{"compound": "amorphous Ga-Zn oxide (Ga:Zn = 1:5)", "system": "Zn atom (bonded to 4 O; 3.66 Å from the defect) at an O vacancy holding one H (charge +1; as H on metal; the missing O was bonded to 1 Ga and 3 Zn; nearest metals Zn at 1.9 Å, Ga at 2.0 Å, Zn at 2.0 Å, Zn at 2.4 Å and Zn at 3.1 Å)", "method": "LAK on r2SCAN geometries", "remark": "such values missed their lab check; a learned potential made the glass", "C_Q (e²qQ/h) of ⁶⁷Zn [MHz]": 24.7}
{"compound": "amorphous In-Zn-O with In:Zn = 1:5", "system": "Zn atom (bonded to 5 O; 3.80 Å from the defect) at an O vacancy holding one H (charge -1; as H on metal; the missing O was bonded to 4 Zn; nearest metals Zn at 1.7 Å, Zn at 1.8 Å, Zn at 1.9 Å, Zn at 2.1 Å and Zn at 3.2 Å)", "method": "LAK on r2SCAN geometries", "remark": "such values missed their lab check; a learned potential made the glass; it may ionize in a larger cell; metals trap two of the electrons, and in HSE06 such forms are almost never as stable as charge +1", "C_Q (e²qQ/h) of ⁶⁷Zn [MHz]": 20.7}